Computed values

- reaction Al(CH3CH(CH2)CH3)(EtCp)* → Al(CH3CH(CH2)CH3)* + (EtCp)* on Al/Co-terminated CoAl(110): RPBE//rev-vdW-DF2 (remark: the program warned about an electronic state) intrinsic activation energy of the surface step, from the adsorbed reactant 0.15 eV